Calculated properties

When HfIr2Ga (I4/mmm, #139) is calculated with r2SCAN+SOC, the theoretical E_gap is 0.00 eV.
When ordered Sn0.875Si0.125 (I-42m, #121) is calculated with PET-OMAD-S (machine-learned potential) (remark: without LO-TO splitting), the ω_max(Γ) is 236 cm⁻¹.
We ran optB88-vdW on ordered AlAs0.25Sb0.75 (Pmm2, #25) (remark: doubtful) and found that its mh* (harmonic average over directions) is 0.177 m0.
When VNi5 (Cmmm, #65) is calculated with PBEsol, the lattice constant a is 3.490 angstrom, the b is 10.39 angstrom, the c is 3.516 angstrom, the density ρ is 8.974 g/cm3 and the mean distance to the closest neighbouring atom is 2.442 angstrom.
We ran HSE12s on Ti3Au2NiGaAl2 (Amm2, #38) (at the lattice parameters of Ti3Rh2NiGaAl2) and found that its DOS within ~0.2 eV of EF is 0.428 states/eV per atom.
We ran HSE06 on MgInAlSe2S2 (C2) (remark: doubtful: it includes the strain energy of another functional's geometry) and found that its enthalpy of mixing ΔH_mix from the I-4 end members MgInAlSe4 and MgInAlS4 is 2.875 meV per atom.
When CaLaZnTaO6 (Cm) is calculated with PBEsol, the lowest zone-center optical phonon frequency (negative if imaginary) is 52.27 cm⁻¹, the ⟨ε∞⟩ is 4.914 and the directionally averaged long-wavelength refractive index is 2.217.
When In2O3 (R-3, #148) is calculated with HSE06, the theoretical E_gap is 2.74 eV. As measured, In2O3 (Ia-3) has a band gap of 2.6 eV (298 K, indirect).
We ran PBEsol on SrHOI (P63mc, #186) (-3% biaxial (0001) strain at constant perpendicular cell length) and found that its strain energy is 11.70 meV per atom and its direction-averaged in-plane stress σip (positive for tension) is -3.058 GPa.
When ordered Hf0.5Ti0.5Te3 (Pm, #6) is calculated with r2SCAN+D3(BJ), the density ρ is 7.322 g/cm3, the mean distance to the closest neighbouring atom is 2.845 angstrom, the lattice constant a is 5.892 angstrom, the b is 3.829 angstrom, the c is 10.07 angstrom and the conventional unit cell angle β is 98.01 deg.
We ran MGGAC on SrMoAsO6 (P312, #149) and found that its DOS within ~0.2 eV of EF is 0.299 states/eV per atom.
When ScNaSSe (R3m, #160) is calculated with DD-r2SCANH, the theoretical direct gap Eg,dir is 3.660 eV.
We ran PBEsol+DMFT on MnO (P63mc, #186) (remark: not the ground state) and found that its largest long-lived d-shell local moment in the paramagnetic state is 4.826 μ_B and its largest instantaneous d-electron local moment is 4.844 μ_B.
We ran r²SCAN on EuScZn4 (Pmmm, #47) and found that its E_f is -0.32 eV atom⁻¹.
When Ruddlesden–Popper K2SrTa2O7 (P = 6 GPa) is calculated with r²SCAN, the lattice constant a is 3.935 angstrom, the c is 21.21 angstrom, the density ρ is 6.468 g/cm3, the mean distance to the closest neighbouring atom is 2.103 angstrom, the minimum first-shell distance around K is 2.568 angstrom and the first-shell K bond distance (max.) is 2.966 angstrom. Experiment gives K2SrTa2O7 (Ruddlesden-Popper type, I4/mmm) at ambient pressure a = 3.977, c = 21.706 Å.
When CsHgBrICl (P21/m) is calculated with PBEsol, the E_f is -1.15 eV atom⁻¹.
We ran r2SCAN+D3(BJ)-ATM on NaCa2TaO5 (Immm) and found that its E_f is -3.02 eV atom⁻¹.
When Ba2CuAuO4 (P4/mmm, #123) (-3% isotropic strain within the (100) plane) is calculated with HSE06, the DOS within ~0.2 eV of EF is 0.248 states/eV per atom, the spin polarisation near the Fermi level is -73.80 % and the direction-averaged in-plane stress σip (positive for tension) is -4.229 GPa.
We ran PBEsol on NiSiGe (F-43m) and found that its incompressibility is 139 GPa.
We ran r²SCAN on Ti2NbAl2 (Amm2, #38) (at the lattice parameters of Ti2VAl2) and found that its DOS within ~0.2 eV of EF is 0.794 states/eV per atom, its direction-averaged Drude plasma frequency is 3.383 eV and its ρ0λ averaged over transport directions is 12.82 10⁻¹⁶ Ω m².
We ran SCAN+rVV10 on Ca4Co (Pm-3m) and found that its theoretical E_gap is 0.00 eV.
We ran rVV10 on In2Ga2STe2Se (Pm) and found that its E_f is -0.42 eV atom⁻¹.
When AlB2N3 (P3m1, #156) (+1% isotropic strain within the (11-20) plane) is calculated with r²SCAN, the lattice constant a is 2.770 angstrom, the c is 6.830 angstrom, the density ρ is 3.340 g/cm3, the mean distance to the closest neighbouring atom is 1.601 angstrom, the minimum first-shell distance around B is 1.533 angstrom and the first-shell B bond distance (max.) is 1.704 angstrom.
When NbCu2Ag (P4/mmm, #123) is calculated with r²SCAN, the E_f is 0.12 eV atom⁻¹.